Simulation summary

1. MoO2Br2 adsorbed on Mo(110): optB88-vdW//rev-vdW-DF2 (remark: the same calculation in rev-vdW-DF2 missed its lab check on binding energies) ΔG of adsorption at 200 °C and a pressure of 10 Pa, harmonic adsorbate model -3.94 eV, ΔG of adsorption at 300 °C and a pressure of 10 Pa, harmonic adsorbate model -3.65 eV, ΔG of adsorption at 400 °C and a pressure of 10 Pa, harmonic adsorbate model -3.37 eV
2. CH₃Cl/Ru(0001): optB88-vdW//rev-vdW-DF2 (remark: the same calculation in rev-vdW-DF2 missed its lab check on binding energies) ΔG of adsorption at 200 °C and a pressure of 10 Pa, harmonic adsorbate model 0.42 eV, ΔG of adsorption at 300 °C and a pressure of 10 Pa, harmonic adsorbate model 0.64 eV, ΔG of adsorption at 400 °C and a pressure of 10 Pa, harmonic adsorbate model 0.85 eV
3. HCl/Rh(111): optB88-vdW//rev-vdW-DF2 (remark: the same calculation in rev-vdW-DF2 missed its lab check on binding energies) ΔG of adsorption at 200 °C and a pressure of 10 Pa, harmonic adsorbate model 0.59 eV, ΔG of adsorption at 300 °C and a pressure of 10 Pa, harmonic adsorbate model 0.78 eV, ΔG of adsorption at 400 °C and a pressure of 10 Pa, harmonic adsorbate model 0.96 eV
4. (CH₃)₃CNH₂(ads) on hex. MoSi₂(101̄1) (Si-term.): r²SCAN+rVV10//rev-vdW-DF2 (remark: the same calculation in rev-vdW-DF2 missed its lab check on binding energies) ΔG of adsorption at 200 °C and a pressure of 10 Pa, harmonic adsorbate model 0.00 eV, ΔG of adsorption at 300 °C and a pressure of 10 Pa, harmonic adsorbate model 0.27 eV, ΔG of adsorption at 400 °C and a pressure of 10 Pa, harmonic adsorbate model 0.54 eV
5. SiCl₃I on a C54 TiSi₂(131) surface terminated by both Si and Ti atoms (indexed with a < b < c): RPBE//rev-vdW-DF2 (remark: the same calculation in rev-vdW-DF2 missed its lab check on binding energies; an adsorbate has partly split; some starts fell apart, so it may be short-lived) ΔG of adsorption at 200 °C and a pressure of 10 Pa, harmonic adsorbate model 0.44 eV, ΔG of adsorption at 300 °C and a pressure of 10 Pa, harmonic adsorbate model 0.69 eV, ΔG of adsorption at 400 °C and a pressure of 10 Pa, harmonic adsorbate model 0.93 eV
6. Ni(tmeda)Cl2 adsorbed on Ni/Si-terminated NiSi(010) (axes b < a < c), tmeda: tetramethylethylenediamine: RPBE//rev-vdW-DF2 (remark: the same calculation in rev-vdW-DF2 missed its lab check on binding energies; may be bound too weakly, as this method favours another spin; some starts fell apart, so it may be short-lived) ΔG of adsorption at 200 °C and a pressure of 10 Pa, harmonic adsorbate model 0.28 eV, ΔG of adsorption at 300 °C and a pressure of 10 Pa, harmonic adsorbate model 0.56 eV, ΔG of adsorption at 400 °C and a pressure of 10 Pa, harmonic adsorbate model 0.84 eV